Calculated properties

Si4S7O in P1, #1 / MACE-MPA-0 (machine-learned potential) (remark: without LO-TO splitting) / highest phonon wavenumber at q = 0 (without LO–TO splitting): 899 1/cm
rubidium arsenide in Fm-3m, #225 / PBEsol (remark: without LO-TO splitting) / highest phonon wavenumber at q = 0 (without LO–TO splitting): 90 1/cm
AgYTe2 in R3m / PBEsol (remark: without LO-TO splitting) / highest phonon wavenumber at q = 0 (without LO–TO splitting): 215 1/cm
Zn2CaP2 in P-3m1, #164, ε_[11-20] = +1.5%, uniaxial / PBEsol (remark: without LO-TO splitting) / highest phonon wavenumber at q = 0 (without LO–TO splitting): 297 1/cm
SrBaSbI in R3m, #160 / PET-OMat-S (machine-learned potential) (remark: without LO-TO splitting) / highest phonon wavenumber at q = 0 (without LO–TO splitting): 119 1/cm
Al3AsSb2 in P-4m2, #115 / PBEsol (remark: without LO-TO splitting) / highest phonon wavenumber at q = 0 (without LO–TO splitting): 349 1/cm
MgCdZn2Se2S2 in C2, -1.5% biaxial strain in the (001) plane / HSE06 (remark: without LO-TO splitting) / highest phonon wavenumber at q = 0 (without LO–TO splitting): 361 1/cm
TlY2CsS4 in P-6m2, #187 / MACE-MPA-0 (machine-learned potential) (remark: without LO-TO splitting) / highest phonon wavenumber at q = 0 (without LO–TO splitting): 305 1/cm
CuZrHf in I4mm, #107 / PET-MAD-S 1.6 (machine-learned potential) (remark: without LO-TO splitting) / highest phonon wavenumber at q = 0 (without LO–TO splitting): 187 1/cm
Li2TeI6 in R-3 / r²SCAN+D3(BJ) (remark: without LO-TO splitting) / highest phonon wavenumber at q = 0 (without LO–TO splitting): 236 1/cm
CaMgAl in P4/nmm, at 2 GPa / PBEsol (remark: without LO-TO splitting) / highest phonon wavenumber at q = 0 (without LO–TO splitting): 281 1/cm
GaInS2Se in Cmc21, #36, ε_[010] = -2.25%, uniaxial / rVV10 (remark: without LO-TO splitting) / highest phonon wavenumber at q = 0 (without LO–TO splitting): 353 1/cm